First-principles data

According to PBE0-D3(BJ) on r2SCAN+rVV10 geometries, the reaction Sn-O + H2 → Sn-H + H-O of one molecule with one Sn-O bond in glassy ZnSnO₃ (at one 1.96 Å bond chosen for a low-lying TS, where the attacked Sn has 5 O neighbors and the leaving O has 2 Zn and 1 Sn, at 104° and 124° to the bond) (remark: barely checked against measurements; a learned potential made the glass; probably about 0.2 eV too low, to judge by coupled cluster on molecules; the search is unsure in glasses with a metal; reducing the cations instead may be far more favourable; the attacked bond doesn't fully break; the energy may include a settling of the glass; a higher saddle may lie on the way) has a relative TS energy ΔE_TS (w.r.t. the gas-phase reactant and guest-free glass) of 1.24 eV. At the HSE06-D3(BJ)//r2SCAN+rVV10 level, the reaction O-GaEt2* + O3 → O-GaEt(CH2CH2-OOOH)* (oxidant's insertion; following O-H* + GaEt3 → O-GaEt2* + C2H6; the grafted Ga is bonded to one O and one OH of the surface) on silanol-terminated SiO₂(101) in the α-cristobalite structure, α_OH = 4.9 OH/nm² (single silanols only) (slab model with a 1.63 nm² lateral cell) (remark: not checked against measurements; a higher saddle may lie on the way; a lower path may exist; one determinant describes ozone poorly) shows a TS energy vs. separated reactants of 0.07 eV and an energy barrier of the reverse step of 2.34 eV. At the rev-vdW-DF2 on r2SCAN+rVV10 geometries level, the reaction P=O + HCl → P(Cl)-OH of one molecule with one P=O bond in P-doped amorphous SiO2 (PSG) with eight Si atoms for every P atom (simulation cell Si₃₂P₄O₇₄) (at one typical double bond, 1.45 Å long, between O bonded to 1 P in all and the attacked P, whose O ligands lie at 1.45, 1.57, 1.58 and 1.58 Å) (remark: barely checked against measurements; the glass is a bond-switching model; probably about 0.2 eV too low, to judge by coupled cluster on molecules) shows a relative TS energy ΔE_TS (w.r.t. the gas-phase reactant and guest-free glass) of 1.41 eV and a ΔE‡ relative to the molecule's lowest minimum beside the bond of 1.53 eV. At the r2SCAN+rVV10 level, the reaction Al-O + H2 → Al-H + H-O of one molecule with one Al-O bond in glassy Zr₂Al₂O₇ (mean of representative bonds, n = 3) (remark: barely checked against measurements; a learned potential made the glass; probably about 0.2 eV too low, to judge by coupled cluster on molecules; the search is unsure in glasses with a metal; many such bonds gave no path; at some sites the attacked bond doesn't fully break; at some sites a higher saddle may lie on the way) shows a relative TS energy ΔE_TS (w.r.t. the gas-phase reactant and guest-free glass) of 2.10 eV. According to PBE0-D3(BJ) on r2SCAN+rVV10 geometries, the reaction Si-O + H2 → Si-H + H-O of one molecule with one Si-O bond in glassy Hf₂Si₂O₅N₂ (mean of representative bonds, n = 3) (remark: barely checked against measurements; a learned potential made the glass; probably about 0.2 eV too low, to judge by coupled cluster on molecules; the search is unsure in glasses with a metal; at some sites the attacked bond doesn't fully break; the search may have missed a lower form; at some sites a higher saddle may lie on the way) has a relative TS energy ΔE_TS (w.r.t. the gas-phase reactant and guest-free glass) of 2.42 eV and a ΔE‡ relative to the molecule's lowest minimum beside the bond of 2.33 eV. At the PBE0-D3(BJ) on r2SCAN+rVV10 geometries level, the reaction Zn-O + NH3 → Zn-NH2 + H-O of one molecule with one Zn-O bond in glassy InGaZnO₄ (at one 1.97 Å bond picked for a low transition state, with the attacked Zn bonded to 5 O, and the leaving O to 2 Zn, 1 Ga and 1 In at angles of 91°, 104° and 148° to the bond) (remark: barely checked against measurements; a learned potential made the glass; other bonds change too; probably about 0.2 eV too low, to judge by coupled cluster on molecules; the search is unsure in glasses with a metal; the attacked bond doesn't fully break; includes a lasting rearrangement of the glass; a higher saddle may lie on the way) shows a relative TS energy ΔE_TS (w.r.t. the gas-phase reactant and guest-free glass) of -0.02 eV. According to r2SCAN+rVV10, the reaction As-As + H2 → As-H + H-As of one molecule with one As-As bond in glassy As₂Se₃ (at one 2.54 Å bond picked for a low product, with the attacked As bonded to 2 Se and 1 As, and the leaving As to 2 Se and 1 As at angles of 84° and 114° to the bond) (remark: barely checked against measurements; a learned potential made the glass; probably about 0.2 eV too low, to judge by coupled cluster on molecules; a higher saddle may lie on the way) has a relative TS energy ΔE_TS (w.r.t. the gas-phase reactant and guest-free glass) of 1.81 eV and a ΔE‡ relative to the molecule's lowest minimum beside the bond of 1.74 eV. At the r2SCAN+rVV10 level, the reaction N-H* + Co(iPr-amd)2 → N-Co(iPr-amd)* + HiPr-amd (first ligand exchange; iPr-amd = N,N'-diisopropylacetamidinato) on β-Si₃N₄(0001) terminated with 6.0 NH₂ and 6.0 NH groups per nm² (slab model with a 1.50 nm² lateral cell) (remark: this method missed its lab check on barriers; a higher saddle may lie on the way; a structure isn't fully relaxed) shows a TS energy vs. separated reactants of -0.45 eV.